Relaxed structures from a DFT study of Fe on Ge's site at the 30° Shockley partial in Ge (Fd-3m)

They can include metastable forms and reference structures, such as a clean host or a free molecule. Learned potentials proposed many of the starting structures, and made any amorphous part.

The defect in the perfect supercell (FeGe575, net moment 4 μB), relaxed in r2SCAN:
576
Lattice="20.8635 -19.6703 0 20.8635 19.6703 0 0 0 16.0607" pbc="T T T"
Ge 20.864 -17.214 0
Ge 23.181 -16.394 0
Ge 16.228 -13.935 0.001
Ge 23.18 -13.936 0.001
Ge 18.545 -13.115 0.001
Ge 25.498 -13.117 0
Ge 11.591 -10.658 0
Ge 18.545 -10.656 0.001
Ge 25.497 -10.659 0.001
Ge 13.909 -9.838 0
Ge 20.863 -9.837 0.001
Ge 27.814 -9.839 -0.001
Ge 13.909 -7.378 0
Ge 20.863 -7.378 0
Ge 27.812 -7.38 0.007
Ge 9.272 -6.559 0
Ge 16.227 -6.558 0
Ge 23.181 -6.56 0.001
Ge 9.273 -4.099 -0.001
Ge 16.228 -4.098 0
Ge 23.184 -4.101 0
Ge 4.636 -3.281 0
Ge 11.591 -3.28 0
Ge 18.546 -3.279 0
Ge 25.503 -3.284 0
Ge 4.636 -0.822 0
Ge 11.591 -0.82 -0.001
Ge 18.546 -0.82 -0.001
Ge 25.502 -0.825 0
Ge 32.458 -0.827 0.001
Ge 39.411 -0.822 0
Ge 0.001 -0.002 0
Ge 6.954 -0.002 0
Ge 13.908 0.001 -0.001
Ge 20.864 -0.001 0
Ge 27.821 -0.007 0
Ge 34.775 -0.006 0
Ge 6.954 2.457 0
Ge 13.908 2.461 -0.001
Ge 20.863 2.458 -0.001
Ge 27.819 2.452 0.001
Ge 34.774 2.456 0.001
Ge 9.272 3.278 0
Ge 16.225 3.282 -0.001
Ge 23.182 3.276 0
Ge 30.137 3.272 0.001
Ge 37.092 3.275 0.001
Ge 9.273 5.738 -0.001
Ge 23.181 5.735 0
Ge 30.137 5.732 0
Ge 11.589 6.564 -0.001
Ge 18.543 6.56 -0.001
Ge 25.499 6.554 0
Ge 32.454 6.552 0.001
Ge 25.499 9.013 0
Ge 20.86 9.836 0
Ge 27.817 9.832 0
Ge 13.904 9.863 0.002
Ge 27.818 12.291 -0.001
Ge 16.213 13.105 0.011
Ge 23.18 13.112 -0.001
Ge 23.181 15.57 -0.001
Ge 18.543 16.389 0
Ge 19.704 -16.394 2.008
Ge 19.704 -13.936 2.008
Ge 26.659 -13.935 2.008
Ge 15.068 -13.116 2.008
Ge 22.021 -13.116 2.008
Ge 15.068 -10.656 2.008
Ge 22.021 -10.658 2.009
Ge 28.979 -10.655 2.006
Ge 17.386 -9.837 2.008
Ge 24.338 -9.838 2.009
Ge 10.432 -7.379 2.007
Ge 17.386 -7.377 2.008
Ge 24.335 -7.38 2.011
Ge 31.299 -7.371 1.999
Ge 12.749 -6.559 2.007
Ge 19.704 -6.558 2.008
Ge 26.652 -6.562 2.011
Ge 33.627 -6.571 2.01
Ge 5.796 -4.1 2.007
Ge 12.75 -4.099 2.007
Ge 19.705 -4.099 2.007
Ge 26.663 -4.104 2.007
Ge 33.612 -4.108 2.005
Ge 8.113 -3.281 2.007
Ge 15.068 -3.279 2.007
Ge 22.024 -3.281 2.008
Ge 28.984 -3.289 2.002
Ge 35.93 -3.287 2.003
Ge 1.16 -0.822 2.008
Ge 8.114 -0.821 2.007
Ge 15.068 -0.819 2.007
Ge 22.024 -0.822 2.007
Ge 28.98 -0.829 2.007
Ge 35.933 -0.827 2.008
Ge 3.478 -0.002 2.008
Ge 10.431 -0.001 2.007
Ge 17.386 0 2.007
Ge 24.343 -0.004 2.008
Ge 31.297 -0.008 2.009
Ge 38.249 -0.004 2.007
Ge 3.478 2.457 2.008
Ge 10.431 2.459 2.007
Ge 17.386 2.46 2.006
Ge 24.341 2.455 2.008
Ge 31.297 2.454 2.007
Ge 38.251 2.455 2.008
Ge 5.795 3.277 2.008
Ge 12.748 3.28 2.007
Ge 19.704 3.279 2.007
Ge 26.66 3.274 2.008
Ge 33.614 3.274 2.009
Ge 12.748 5.74 2.006
Ge 19.703 5.738 2.006
Ge 26.659 5.733 2.008
Ge 33.614 5.734 2.008
Ge 8.112 6.557 2.007
Ge 15.065 6.558 2.006
Ge 22.021 6.556 2.007
Ge 28.977 6.552 2.008
Ge 15.063 9.02 2.004
Ge 22.021 9.015 2.006
Ge 28.977 9.012 2.007
Ge 10.432 9.838 2.004
Ge 17.382 9.838 2.006
Ge 24.339 9.833 2.008
Ge 31.295 9.832 2.008
Ge 17.393 12.297 2.01
Ge 24.34 12.292 2.006
Ge 19.71 13.113 2.011
Ge 26.659 13.111 2.007
Ge 19.706 15.571 2.007
Ge 22.023 16.39 2.008
Ge 20.864 -17.214 4.015
Ge 23.181 -16.394 4.015
Ge 16.227 -13.936 4.016
Ge 23.182 -13.935 4.016
Ge 18.545 -13.115 4.016
Ge 25.499 -13.115 4.015
Ge 11.591 -10.657 4.015
Ge 18.544 -10.657 4.016
Ge 25.5 -10.657 4.016
Ge 13.908 -9.837 4.016
Ge 20.862 -9.837 4.016
Ge 27.818 -9.838 4.014
Ge 13.909 -7.378 4.015
Ge 20.861 -7.378 4.017
Ge 27.819 -7.379 4.015
Ge 9.273 -6.559 4.015
Ge 16.226 -6.558 4.015
Ge 23.178 -6.559 4.018
Ge 30.138 -6.563 4.011
Ge 9.273 -4.1 4.015
Ge 16.227 -4.098 4.015
Ge 23.183 -4.101 4.015
Ge 30.139 -4.103 4.014
Ge 37.09 -4.1 4.013
Ge 4.637 -3.28 4.015
Ge 11.591 -3.28 4.015
Ge 18.546 -3.279 4.015
Ge 25.502 -3.283 4.015
Ge 32.457 -3.285 4.013
Ge 4.637 -0.822 4.015
Ge 11.591 -0.82 4.015
Ge 18.546 -0.82 4.014
Ge 25.502 -0.824 4.015
Ge 32.456 -0.825 4.016
Ge 39.409 -0.823 4.015
Ge 0 -0.002 4.015
Ge 6.954 -0.002 4.015
Ge 13.908 0 4.015
Ge 20.864 -0.001 4.015
Ge 27.82 -0.007 4.015
Ge 34.773 -0.005 4.015
Ge 6.955 2.457 4.015
Ge 13.908 2.46 4.015
Ge 20.864 2.458 4.015
Ge 27.819 2.453 4.015
Ge 34.774 2.454 4.016
Ge 9.272 3.278 4.015
Ge 16.226 3.278 4.014
Ge 23.182 3.276 4.015
Ge 30.137 3.273 4.016
Ge 37.091 3.275 4.016
Ge 9.272 5.737 4.015
Ge 16.226 5.738 4.015
Ge 23.181 5.735 4.015
Ge 30.137 5.733 4.015
Ge 11.59 6.559 4.015
Ge 18.544 6.558 4.015
Ge 25.499 6.554 4.016
Ge 32.454 6.553 4.016
Ge 11.589 9.018 4.013
Ge 18.543 9.017 4.013
Ge 25.499 9.012 4.015
Ge 13.908 9.835 4.015
Ge 20.862 9.835 4.015
Ge 27.817 9.831 4.015
Ge 13.908 12.294 4.023
Ge 20.869 12.293 4.017
Ge 27.819 12.291 4.014
Ge 16.227 13.111 4.015
Ge 23.186 13.112 4.016
Ge 23.183 15.57 4.015
Ge 18.544 16.389 4.015
Ge 19.704 -16.394 6.023
Ge 19.704 -13.935 6.023
Ge 26.659 -13.934 6.023
Ge 15.068 -13.116 6.023
Ge 22.022 -13.115 6.023
Ge 15.068 -10.657 6.023
Ge 22.022 -10.657 6.023
Ge 28.977 -10.655 6.023
Ge 10.431 -9.838 6.023
Ge 17.385 -9.836 6.023
Ge 24.34 -9.838 6.023
Ge 10.432 -7.378 6.023
Ge 17.384 -7.377 6.023
Ge 24.341 -7.379 6.023
Ge 31.294 -7.377 6.023
Ge 12.749 -6.559 6.023
Ge 19.701 -6.557 6.023
Ge 26.66 -6.561 6.023
Ge 33.612 -6.559 6.022
Ge 5.797 -4.1 6.022
Ge 12.75 -4.099 6.022
Ge 19.705 -4.098 6.023
Ge 26.661 -4.102 6.023
Ge 33.613 -4.101 6.023
Ge 8.114 -3.281 6.022
Ge 15.068 -3.279 6.023
Ge 22.024 -3.28 6.023
Ge 28.98 -3.285 6.024
Ge 35.932 -3.283 6.023
Ge 1.16 -0.822 6.022
Ge 8.114 -0.821 6.022
Ge 15.068 -0.819 6.022
Ge 22.024 -0.822 6.023
Ge 28.979 -0.826 6.024
Ge 35.932 -0.824 6.023
Ge 3.477 -0.002 6.023
Ge 10.431 -0.001 6.022
Ge 17.386 -0.001 6.023
Ge 24.342 -0.003 6.023
Ge 31.296 -0.005 6.023
Ge 38.249 -0.004 6.023
Ge 3.478 2.457 6.023
Ge 10.431 2.458 6.022
Ge 17.386 2.459 6.022
Ge 24.341 2.455 6.023
Ge 31.297 2.454 6.023
Ge 38.25 2.455 6.023
Ge 5.795 3.277 6.023
Ge 12.749 3.279 6.022
Ge 19.704 3.278 6.023
Ge 26.66 3.273 6.024
Ge 33.614 3.274 6.023
Ge 12.748 5.738 6.023
Ge 19.704 5.737 6.022
Ge 26.659 5.733 6.023
Ge 33.614 5.734 6.023
Ge 8.113 6.556 6.023
Ge 15.066 6.556 6.022
Ge 22.022 6.556 6.023
Ge 28.977 6.552 6.023
Ge 15.067 9.015 6.022
Ge 22.022 9.014 6.022
Ge 28.977 9.012 6.023
Ge 10.432 9.834 6.023
Ge 17.384 9.836 6.022
Ge 24.34 9.833 6.023
Ge 17.387 12.295 6.023
Ge 24.345 12.291 6.022
Ge 19.706 13.113 6.022
Ge 26.662 13.111 6.023
Ge 19.704 15.571 6.022
Ge 22.022 16.39 6.023
Ge 20.864 -17.214 8.03
Ge 23.181 -16.394 8.03
Ge 16.227 -13.936 8.03
Ge 23.182 -13.935 8.03
Ge 18.545 -13.115 8.03
Ge 25.499 -13.115 8.031
Ge 11.591 -10.657 8.031
Ge 18.545 -10.656 8.03
Ge 25.5 -10.657 8.031
Ge 13.908 -9.837 8.031
Ge 20.862 -9.837 8.03
Ge 27.818 -9.838 8.032
Ge 13.909 -7.377 8.031
Ge 20.861 -7.378 8.029
Ge 27.819 -7.379 8.032
Ge 9.273 -6.559 8.031
Ge 16.226 -6.557 8.031
Ge 23.178 -6.559 8.029
Ge 30.138 -6.563 8.035
Ge 9.273 -4.1 8.03
Ge 16.228 -4.098 8.03
Ge 23.183 -4.101 8.031
Ge 30.139 -4.103 8.033
Ge 37.089 -4.1 8.032
Ge 4.637 -3.28 8.03
Ge 11.591 -3.28 8.03
Ge 18.546 -3.279 8.031
Ge 25.502 -3.283 8.032
Ge 32.457 -3.285 8.034
Ge 4.637 -0.822 8.03
Ge 11.591 -0.82 8.03
Ge 18.546 -0.819 8.03
Ge 25.502 -0.824 8.031
Ge 32.456 -0.825 8.031
Ge 39.409 -0.823 8.031
Ge 0 -0.002 8.03
Ge 6.955 -0.002 8.03
Ge 13.909 0 8.03
Ge 20.865 -0.001 8.031
Ge 27.82 -0.007 8.032
Ge 34.773 -0.005 8.031
Ge 6.955 2.457 8.03
Ge 13.908 2.46 8.03
Ge 20.864 2.458 8.03
Ge 27.819 2.453 8.032
Ge 34.774 2.454 8.03
Ge 9.272 3.278 8.03
Ge 16.226 3.278 8.03
Ge 23.182 3.276 8.031
Ge 30.137 3.273 8.031
Ge 37.091 3.276 8.03
Ge 9.272 5.737 8.031
Ge 16.226 5.738 8.03
Ge 23.181 5.735 8.031
Ge 30.137 5.733 8.031
Ge 11.59 6.559 8.031
Ge 18.544 6.558 8.03
Ge 25.5 6.554 8.031
Ge 32.454 6.553 8.031
Ge 11.589 9.018 8.033
Ge 18.543 9.017 8.031
Ge 25.499 9.012 8.031
Ge 13.908 9.835 8.03
Ge 20.862 9.835 8.03
Ge 27.818 9.831 8.031
Ge 13.908 12.294 8.022
Ge 20.869 12.293 8.027
Ge 27.819 12.291 8.031
Ge 16.227 13.111 8.03
Ge 23.185 13.112 8.029
Ge 23.183 15.57 8.03
Ge 18.544 16.389 8.031
Ge 19.704 -16.394 10.038
Ge 19.704 -13.935 10.038
Ge 26.659 -13.935 10.038
Ge 15.068 -13.116 10.038
Ge 22.021 -13.116 10.038
Ge 15.068 -10.656 10.038
Ge 22.021 -10.657 10.037
Ge 28.978 -10.654 10.04
Ge 10.431 -9.838 10.039
Ge 17.386 -9.836 10.038
Ge 24.338 -9.838 10.038
Ge 10.432 -7.378 10.039
Ge 17.386 -7.377 10.038
Ge 24.335 -7.38 10.036
Ge 31.299 -7.371 10.047
Ge 12.749 -6.559 10.039
Ge 19.704 -6.558 10.039
Ge 26.652 -6.562 10.036
Ge 33.627 -6.571 10.035
Ge 5.796 -4.1 10.037
Ge 12.75 -4.098 10.038
Ge 19.706 -4.099 10.038
Ge 26.663 -4.103 10.039
Ge 33.611 -4.108 10.042
Ge 8.113 -3.28 10.038
Ge 15.068 -3.279 10.038
Ge 22.024 -3.28 10.039
Ge 28.984 -3.289 10.045
Ge 35.929 -3.286 10.043
Ge 1.16 -0.821 10.037
Ge 8.114 -0.821 10.037
Ge 15.068 -0.819 10.038
Ge 22.024 -0.822 10.038
Ge 28.98 -0.829 10.04
Ge 35.933 -0.826 10.038
Ge 3.478 -0.001 10.037
Ge 10.431 -0.001 10.038
Ge 17.386 0.001 10.039
Ge 24.343 -0.003 10.039
Ge 31.297 -0.008 10.039
Ge 38.249 -0.003 10.039
Ge 3.478 2.457 10.038
Ge 10.431 2.459 10.038
Ge 17.386 2.46 10.038
Ge 24.342 2.455 10.039
Ge 31.297 2.454 10.04
Ge 38.251 2.456 10.037
Ge 5.795 3.277 10.038
Ge 12.749 3.28 10.038
Ge 19.704 3.279 10.038
Ge 26.66 3.274 10.039
Ge 33.614 3.274 10.038
Ge 12.748 5.74 10.039
Ge 19.703 5.738 10.039
Ge 26.659 5.733 10.039
Ge 33.614 5.735 10.038
Ge 8.112 6.557 10.039
Ge 15.066 6.558 10.038
Ge 22.022 6.556 10.038
Ge 28.977 6.552 10.039
Ge 15.064 9.019 10.04
Ge 22.021 9.015 10.039
Ge 28.977 9.012 10.039
Ge 10.432 9.838 10.042
Ge 17.382 9.838 10.038
Ge 24.34 9.833 10.038
Ge 17.393 12.297 10.035
Ge 24.341 12.292 10.038
Ge 19.71 13.113 10.034
Ge 26.659 13.111 10.038
Ge 19.706 15.571 10.038
Ge 22.023 16.391 10.037
Ge 20.864 -17.214 12.045
Ge 23.181 -16.394 12.045
Ge 16.228 -13.935 12.045
Ge 23.181 -13.936 12.045
Ge 18.545 -13.115 12.046
Ge 25.498 -13.117 12.046
Ge 11.591 -10.657 12.046
Ge 18.545 -10.656 12.046
Ge 25.497 -10.658 12.045
Ge 13.909 -9.838 12.046
Ge 20.863 -9.837 12.046
Ge 27.814 -9.839 12.047
Ge 13.909 -7.378 12.046
Ge 20.863 -7.378 12.046
Ge 27.811 -7.38 12.04
Ge 9.272 -6.559 12.046
Ge 16.227 -6.558 12.046
Ge 23.181 -6.56 12.046
Ge 9.273 -4.099 12.045
Ge 16.228 -4.098 12.045
Ge 23.184 -4.101 12.046
Ge 30.148 -4.115 12.05
Ge 4.636 -3.281 12.045
Ge 11.591 -3.28 12.046
Ge 18.546 -3.279 12.046
Ge 25.503 -3.284 12.047
Ge 4.637 -0.822 12.045
Ge 11.591 -0.819 12.045
Ge 18.546 -0.82 12.046
Ge 25.502 -0.825 12.046
Ge 32.458 -0.827 12.047
Ge 39.411 -0.822 12.045
Ge 0.001 -0.002 12.045
Ge 6.954 -0.002 12.045
Ge 13.908 0.001 12.046
Ge 20.865 -0.001 12.046
Ge 27.821 -0.007 12.048
Ge 34.775 -0.005 12.046
Ge 6.954 2.457 12.045
Ge 13.908 2.461 12.046
Ge 20.864 2.458 12.046
Ge 27.819 2.452 12.046
Ge 34.774 2.456 12.045
Ge 9.272 3.278 12.045
Ge 16.226 3.282 12.046
Ge 23.182 3.277 12.046
Ge 30.137 3.272 12.047
Ge 37.092 3.276 12.045
Ge 9.272 5.738 12.046
Ge 16.224 5.743 12.047
Ge 23.181 5.735 12.046
Ge 30.137 5.732 12.046
Ge 11.589 6.564 12.046
Ge 18.543 6.56 12.046
Ge 25.499 6.554 12.046
Ge 32.454 6.552 12.046
Ge 18.54 9.019 12.047
Ge 25.499 9.013 12.046
Ge 20.86 9.836 12.045
Ge 27.817 9.832 12.046
Ge 13.905 9.862 12.041
Ge 20.861 12.295 12.046
Ge 27.818 12.291 12.046
Ge 16.213 13.104 12.034
Ge 23.18 13.112 12.046
Ge 23.181 15.57 12.045
Ge 18.543 16.389 12.044
Ge 30.132 -6.578 12.064
Ge 37.091 -4.104 12.051
Ge 32.468 -3.294 12.063
Ge 11.59 9.027 12.054
Ge 13.883 12.33 12.074
Ge 19.707 -16.391 14.053
Ge 19.706 -13.933 14.053
Ge 26.653 -13.941 14.053
Ge 15.068 -13.117 14.054
Ge 22.023 -13.114 14.054
Ge 15.068 -10.657 14.053
Ge 22.022 -10.656 14.054
Ge 28.968 -10.668 14.053
Ge 10.431 -9.838 14.054
Ge 17.386 -9.837 14.054
Ge 24.34 -9.838 14.054
Ge 31.272 -9.827 14.053
Ge 10.432 -7.378 14.053
Ge 17.386 -7.378 14.053
Ge 24.341 -7.379 14.054
Ge 31.339 -7.369 14.054
Ge 12.75 -6.559 14.053
Ge 19.704 -6.558 14.054
Ge 26.66 -6.563 14.054
Fe 33.608 -6.566 14.052
Ge 5.796 -4.1 14.053
Ge 12.75 -4.098 14.053
Ge 19.706 -4.099 14.053
Ge 26.664 -4.104 14.054
Ge 33.639 -4.147 14.055
Ge 8.113 -3.28 14.053
Ge 15.068 -3.279 14.053
Ge 22.024 -3.281 14.054
Ge 28.985 -3.291 14.054
Ge 35.926 -3.271 14.053
Ge 1.158 -0.823 14.053
Ge 8.114 -0.821 14.053
Ge 15.068 -0.819 14.053
Ge 22.024 -0.822 14.053
Ge 28.98 -0.831 14.054
Ge 35.942 -0.811 14.053
Ge 3.476 -0.004 14.053
Ge 10.431 0 14.053
Ge 17.386 0.001 14.053
Ge 24.343 -0.004 14.054
Ge 31.298 -0.011 14.054
Ge 38.258 0.003 14.053
Ge 3.475 2.454 14.053
Ge 10.431 2.46 14.053
Ge 17.386 2.461 14.053
Ge 24.341 2.455 14.053
Ge 31.297 2.452 14.054
Ge 38.254 2.462 14.053
Ge 5.792 3.272 14.053
Ge 12.748 3.282 14.053
Ge 19.704 3.279 14.053
Ge 26.66 3.274 14.054
Ge 33.614 3.272 14.054
Ge 12.748 5.743 14.053
Ge 19.702 5.738 14.053
Ge 26.659 5.733 14.054
Ge 33.614 5.733 14.054
Ge 8.105 6.547 14.053
Ge 15.063 6.569 14.053
Ge 22.021 6.557 14.053
Ge 28.977 6.552 14.054
Ge 15.056 9.033 14.052
Ge 22.02 9.016 14.053
Ge 28.977 9.012 14.053
Ge 17.377 9.843 14.053
Ge 24.339 9.833 14.053
Ge 17.372 12.303 14.053
Ge 24.34 12.292 14.053
Ge 19.694 13.112 14.053
Ge 26.658 13.111 14.053
Ge 19.703 15.57 14.053
Ge 22.02 16.389 14.053
Ge 30.132 -6.578 16.043
Ge 32.468 -3.293 16.045
Ge 13.883 12.332 16.031
Ge 30.148 -4.115 16.058
Ge 37.091 -4.103 16.055
Ge 16.224 5.743 16.058
Ge 11.59 9.027 16.052
Ge 18.54 9.019 16.058
Ge 20.861 12.294 16.059
